Calculated properties

PBEsol ΔSCF on r²SCAN+rVV10 geometries run on clean Cu(110), surface Cu atom (bonded to 7 Cu, and to C and Co of the adsorbate; 0.1 Å above the adsorbate-free surface's top heavy atom; one of 3 alike) beside the adsorbed product of the step CoCp(CO)2 → Co(C5H5)(CO)* + CO*, coverage 0.93 × 10¹⁴ cm⁻² (remark: its lab check passed, but had no case like this; the product may have lower forms) finished: Cu 2p3/2 core-level binding energy relative to E_F (calibrated against one experimental peak) = 932.66 eV, Cu 2p3/2 relative binding energy (substrate line set to zero) = -0.15 eV